Computed values

| crystal | symmetry | method | remark | NbCu2–NbAg2 mixing energy (P6/mmm endmembers as reference) [meV atom⁻¹] |
|---|---|---|---|---|
| Nb2CuAg3 | No. 187 | rSCAN | doubtful: it includes the strain energy of another functional's geometry | 36.17 |